According to r²SCAN, the BaPtGe(110) surface (space group No. 198) (outermost layer Ba, subsurface BaPtGe) has a surface energy σ of 0.8 J m-2.
At the r²SCAN+rVV10 level, the In$_{4}$GeSb$_{2}$Te(001) surface (space group No. 121) (outermost layer a half layer of Sb, subsurface 2 In) shows a surface energy σ of 0.7 J m-2.